Calculated properties

bare anatase TiO2(101), etch step *TiF2 + HF(g) → *TiF2-F + H (on 1 O) (HF splitting its H-F bond; once the site has reacted with 2 HF), 1.16 nm² cell / rev-vdW-DF2//r2SCAN+rVV10 (remark: not checked against measurements; other bonds change too) / ΔE of the same dissociation (separated reactants → most stable product found, not necessarily bonded as written): -1.07 eV